At the LDA level, Ge2SbGaTe5 in P3m1 (+2.4% biaxial strain in the (0001) plane, other dimensions held) (remark: doubtful: the k-mesh, or the interpolation on it, may be too coarse) shows a DOS near E$_F$ (about ±0.2 eV) of 0.270 states/eV per atom.